Calculated properties

Compound; Symmetry; System; Functional; Remark; Result
amorphous 2:1:3 indium-gallium-zinc oxide; -; O atom (bonded to 2 In and 2 Zn at 2.03 to 2.20 Å), pristine structure from quench run 6; LAK on r2SCAN geometries; "such values missed their lab check; a learned potential made the glass"; ¹⁷O NMR quadrupolar coupling parameter C_Q 2.74 MHz
GaAs (gallium arsenide); -; Cu–N defect pair (CuGa–NAs), charge -2, C3v symmetry, local vibrational mode: the 2nd highest of 2; r²SCAN; -; "proportion of the vibrational mode's kinetic energy localised on the nitrogen of the defect 0.93; displacement angle θ relative to ⟨111⟩ (defect N) 0 °"
IrSi; Pnma; La migration by the vacancy mechanism, on Si's site, paired with a vacancy of Si, axes b < a < c; optB86b-vdW on r2SCAN geometries; "not checked against measurements; an upper bound; activation energies built on it missed their lab check"; "migration barrier E_m (∥ [010]) 2.27 eV; upper bound on the migration barrier within the (001) plane 3.11 eV; upper bound on the migration barrier for three-dimensional diffusion 3.25 eV"
substitutional Sb on Si sites at the MoSi2(110)/TiN(111) interface (tetragonal MoSi2, Ti-terminated TiN); -; most compressed Si site, solute density 1/0.71 nm⁻², coincidence cell 4:9, twist 0.1°, ε(TiN) = 0.9%, 0.6%; r²SCAN; "not checked against measurements; an idealized interface, with no sites tried inside the TiN"; segregation energy relative to a substitutional site in bulk MoSi2 (negative = favorable segregation) 0.23 eV